Simulation summary

crystal & space group & system & functional & remark & result & experimental value \\
\hline
vacancy-ordered double perovskite cesium hexabromopalladate(IV) & - & - & HSE06+D3 & - & calculated lowest direct bandgap 1.59 eV; calculated density 4.89 g/cm3 & - \\
SmCrSe3 & Pnma & element: Cr & r2SCAN+U+V (U and V by linear response) & 4f moments left out & r2SCAN+U+V max. site moment 3.36 μ_B & - \\
Na3H(OH)2 & C2 & - & r2SCAN & - & volume 11 Å3/atom & - \\
I-gold(I) bromide & I4_1/amd & - & r2SCAN+D4 & - & formation energy from the elements -0.1 eV per atom & AuBr (phase not stated): formation enthalpy -14 kJ/mol, or -0.0726 eV/atom (298 K) \\
cubic spinel zinc gallate & - & - & DD-r2SCANH with spin-orbit coupling & - & calculated band gap Eg 5.6 eV & - \\
ScTeBr & Pmmn & - & r2SCAN+D4 & - & formation energy from the elements -1.7 eV per atom & - \\
K3VO(CO3)(O2)2 & Cm & - & HSE06 & - & calculated band gap Eg 4.2 eV & - \\
Lu4YNiCu2 & P4/mmm & - & r2SCAN & - & calculated density 9.33 g/cm3; formation energy with respect to competing phases 45 meV per atom; cohesion energy 4.45 eV per atom; density of states at the Fermi level 0.89 per eV per atom & - \\
Mg6PdAl2 & P-62m & compare: mixture & PBE & - & volume per atom (PBE) 19.84 Å3/atom; PBE formation energy -0.190 eV per atom & - \\
Cs4UO5 & I4 & - & r2SCAN & - & calculated density 5.79 g/cm3; cohesion energy 4.60 eV per atom & - \\
YCuS2 & P3m1 & - & r2SCAN, averaged at 300 K & - & average effective mass of holes 0.76 mₑ & - \\
ScRh3B2 & P6/mmm & - & r2SCAN+rVV10 & - & maximum plasma frequency 4.72 eV; plasma frequency anisotropy ωp,max/ωp,mid 1.3 & - \\
YRh2Ge2 & I4/mmm & - & PBEsol & - & resistivity ρ at 300 K 27 micro-ohm cm & - \\
Ag3GeS3Cl & Cmc2_1 & - & r2SCAN+rVV10 & - & formation energy from the elements -0.4 eV per atom & - \\
PdPtP4 & P2_1/c & - & HSE06 & - & volume 15 Å3/atom & - \\
BiGa2Te2 & P-3m1 & - & r2SCAN+D4 & - & magnetic moment 0.0 Bohr magnetons per atom & - \\